Hf2Ru (space group P4/mmm) / r2SCAN / lattice constant a: 3.235 Å / lattice constant c: 10.65 Å / density: 13.65 g/cm³ / mean distance to the nearest neighbour: 2.849 Å / shortest distance between two atoms: 2.797 Å
WGe<sub>2</sub> (space group I4/mmm, no. 139), germanium-site nickel (Ni<sub>Ge</sub>), 5.56% Ni-doped / r2SCAN / lattice constant a: 3.304 Å / lattice constant c: 8.208 Å / mean distance from the doped site to its 10 nearest neighbours: 2.661 Å / change in volume per atom: -0.789 %